DFT results

Within HSE06, S on O's site next to a vacancy of O in β-Ga2O3 (space group C2/m) (in its lowest form at each charge) (remark: not checked against measurements) is found to have a formation enthalpy change ΔH_f of the defect (q = +2, E_F = E_VBM) at -1.5% hydrostatic volumetric strain of 262 meV, a formation enthalpy change ΔH_f of the defect (q = +2, E_F = E_VBM) at +1.5% hydrostatic volumetric strain of -264 meV, a strain-induced shift in formation energy under -2% in-plane biaxial strain on (001), q = +2, E_F = E_VBM of 274 meV, a strain-induced shift in formation energy under +2% in-plane biaxial strain on (001), q = +2, E_F = E_VBM of -161 meV, a change in defect formation energy at -1% strain under uniaxial stress along [100], charge state +2, Fermi level at the VBM of -17 meV and a change in defect formation energy at +1% strain under uniaxial stress along [100], charge state +2, Fermi level at the VBM of 15 meV.
Within HSE06, Sn_Ga–N_i in gallium mononitride (GaN) (in its lowest form at each charge) (remark: the pair may not be bound; not checked against measurements) is found to have a formation enthalpy change ΔH_f of the defect (q = +1, E_F = E_VBM) at -1.5% hydrostatic volumetric strain of 352 meV, a formation enthalpy change ΔH_f of the defect (q = +1, E_F = E_VBM) at +1.5% hydrostatic volumetric strain of -340 meV, a strain-induced shift in formation energy under -2% in-plane biaxial strain on (001), q = +1, E_F = E_VBM of 892 meV, a strain-induced shift in formation energy under +2% in-plane biaxial strain on (001), q = +1, E_F = E_VBM of -715 meV, a ΔE_form (-1% strain, uniaxial stress ∥ [100], q = +1, E_F at VBM, most stable orientation) of 114 meV and a ΔE_form (+1% strain, uniaxial stress ∥ [100], q = +1, E_F at VBM, most stable orientation) of -180 meV.
Within HSE06, Hf on Ga's site in zinc-blende GaAs (space group F-43m) (in its lowest form at each charge) is found to have a ΔE_f (q = 0) at a hydrostatic volume change ΔV/V_0 = -1.5% of 86 meV, a change in defect formation energy at -2% biaxial strain in the (001) plane, most favorable orientation, charge state 0 of 55 meV and an E_form(ε = -1%) − E_form(ε = 0), uniaxial σ ∥ [110], q = 0, lowest-energy orientation of 14 meV.
Si_C–F_i in 4H-carborundum (space group P63mc, No. 186) (in its lowest form at each charge) was studied in HSE06 (remark: not checked against measurements), where its formation enthalpy change ΔH_f of the defect (q = +3, E_F = E_VBM) at -1.5% hydrostatic volumetric strain equals 382 meV, its formation enthalpy change ΔH_f of the defect (q = +3, E_F = E_VBM) at +1.5% hydrostatic volumetric strain equals -375 meV, its strain-induced shift in formation energy under -2% in-plane biaxial strain on (001), q = +3, E_F = E_VBM equals 1534 meV, its strain-induced shift in formation energy under +2% in-plane biaxial strain on (001), q = +3, E_F = E_VBM equals -994 meV, its ΔE_form (-1% strain, uniaxial stress ∥ [100], q = +3, E_F at VBM, most stable orientation) equals 424 meV and its ΔE_form (+1% strain, uniaxial stress ∥ [100], q = +3, E_F at VBM, most stable orientation) equals -170 meV.
Al on Si's site next to Si on N's site in beta-Si3N4 (space group P63/m) (in its lowest form at each charge) was studied in HSE06 (remark: not checked against measurements), where its formation enthalpy change ΔH_f of the defect (q = +2, E_F = E_VBM) at -1.5% hydrostatic volumetric strain equals 220 meV, its formation enthalpy change ΔH_f of the defect (q = +2, E_F = E_VBM) at +1.5% hydrostatic volumetric strain equals -234 meV, its strain-induced shift in formation energy under -2% in-plane biaxial strain on (001), q = +2, E_F = E_VBM equals 670 meV, its strain-induced shift in formation energy under +2% in-plane biaxial strain on (001), q = +2, E_F = E_VBM equals -806 meV, its ΔE_form (-1% strain, uniaxial stress ∥ [100], q = +2, E_F at VBM, most stable orientation) equals -92 meV and its ΔE_form (+1% strain, uniaxial stress ∥ [100], q = +2, E_F at VBM, most stable orientation) equals -248 meV.
Y on Al's site next to Zr on Al's site in wurtzite AlN (space group P63mc) (in its lowest form at each charge) was studied in HSE06 (remark: not checked against measurements), where its ΔE_f (q = 0) at a hydrostatic volume change ΔV/V_0 = -1.5% equals 433 meV, its ΔE_f (q = 0) at a hydrostatic volume change ΔV/V_0 = +1.5% equals -421 meV, its ΔE_form (-2% biaxial strain, (001) plane, q = 0) equals 1160 meV, its ΔE_form (+2% biaxial strain, (001) plane, q = 0) equals -1167 meV, its E_form(ε = -1%) − E_form(ε = 0), uniaxial σ ∥ [100], q = 0, lowest-energy orientation equals 193 meV and its E_form(ε = +1%) − E_form(ε = 0), uniaxial σ ∥ [100], q = 0, lowest-energy orientation equals -234 meV.
B_C–O_C in diamond (carbon) (in its lowest form at each charge) was studied in HSE06, where its formation enthalpy change ΔH_f of the defect (q = +1, E_F = E_VBM) at -1.5% hydrostatic volumetric strain equals 120 meV, its formation enthalpy change ΔH_f of the defect (q = +1, E_F = E_VBM) at +1.5% hydrostatic volumetric strain equals -121 meV, its change in defect formation energy at -2% biaxial strain in the (001) plane, most favorable orientation, charge state +1, Fermi level at the VBM equals 407 meV, its change in defect formation energy at +2% biaxial strain in the (001) plane, most favorable orientation, charge state +1, Fermi level at the VBM equals -49 meV, its ΔE_form (-1% strain, uniaxial stress ∥ [110], q = +1, E_F at VBM, most stable orientation) equals 109 meV and its ΔE_form (+1% strain, uniaxial stress ∥ [110], q = +1, E_F at VBM, most stable orientation) equals -20 meV.
Within HSE06, Cu on Zn's site next to Ga on Zn's site in wurtzite ZnO (space group P63mc) (in its lowest form at each charge) (remark: not checked against measurements) is found to have a ΔE_f (q = 0) at a hydrostatic volume change ΔV/V_0 = -1.5% of 14 meV, a ΔE_f (q = 0) at a hydrostatic volume change ΔV/V_0 = +1.5% of -19 meV, a ΔE_form (-2% biaxial strain, (001) plane, q = 0) of -12 meV, a ΔE_form (+2% biaxial strain, (001) plane, q = 0) of -28 meV, an E_form(ε = -1%) − E_form(ε = 0), uniaxial σ ∥ [100], q = 0, lowest-energy orientation of -4 meV and an E_form(ε = +1%) − E_form(ε = 0), uniaxial σ ∥ [100], q = 0, lowest-energy orientation of -9 meV.